Simulation summary

NpTlSe2Cl [P21/m, no. 11] | r²SCAN+rVV10 | magnetic moment per atom: 0.00 μ_B/atom
Cr3W [Cmcm, no. 63] | DFT-r2SCAN | magnetic moment per atom: 0.01 μ_B/atom
InAuZr4C2 [P-6m2, no. 187] | DFT-r2SCAN | magnetic moment per atom: 0.09 μ_B/atom
C7H6CuMo2N4O7 [P-1] | r²SCAN+rVV10 | magnetic moment per atom: 0.00 μ_B/atom